{"formula": "InGaZnO4 in the amorphous state", "case": "O atom (bonded to 2 In and 1 Zn; 3.20 Å from the defect) at interstitial H (charge +1; as a hydroxyl; nearest metals In at 2.5 Å, In at 2.7 Å, In at 2.7 Å, Ga at 2.7 Å and Ga at 2.8 Å)", "xc": "LAK on r²SCAN geometries", "remark": "such values missed their lab check; a learned potential made the glass", "¹⁷O quadrupolar coupling constant C_Q [MHz]": 5.61}